1. TiPt2S2Se4, nanosheet, +2% uniaxial strain along a shortest lattice vector: SevenNet-0+D3(BJ) (machine-learned potential) energy relative to the unstrained structure 1.422 meV per atom, σ2D (uniaxial, tensile positive) 0.683 N/m